{"formula": "α-PbO2-type (TiO2)_12 cell with 1 × Sr_Ti and 1 × V_O", "case": "lowest-energy configuration found, zero stress, space group P1", "xc": "r²SCAN+rVV10", "remark": "not checked against measurements; the α-PbO2-type cell is partly reconstructed; the α-PbO2-type cell's phonons weren't tested", "smallest unit cell dimension [Å]": 4.749, "intermediate lattice parameter [Å]": 4.885, "length of the longest unit-cell vector [Å]": 5.470, "V_f.u. [Å3]": 31.67, "largest deviation of an atom from its ideal position [Å]": 1.03}
{"formula": "substitutionally doped TiO2 (α-PbO2 prototype, 16 formula units) with Lu occupying 1 of the Ti sites and F occupying 1 of the O sites", "case": "lowest-energy configuration found, zero stress, space group P1", "xc": "r²SCAN+rVV10", "remark": "not checked against measurements; the α-PbO2-type cell's phonons weren't tested", "smallest unit cell dimension [Å]": 4.571, "intermediate lattice parameter [Å]": 4.922, "length of the longest unit-cell vector [Å]": 5.514, "V_f.u. [Å3]": 31.01, "largest deviation of an atom from its ideal position [Å]": 0.26}